PET-OMAD-S (machine-learned potential) predicts that anatase titania (+1% [001] uniaxial strain) has a strain energy E_s of 0.383 meV atom⁻¹ and a uniaxial stress σ (positive in tension) of 1.090 GPa. SevenNet-l3i5 (machine-learned potential) predicts that orthorhombic Ba2TiPbO6 [Amm2] (ε_biax = +3.6% in the (100) plane, all other strains zero) has a strain energy E_s of 19.20 meV atom⁻¹ and a half-trace of the in-plane stress tensor (compression negative) of 4.985 GPa.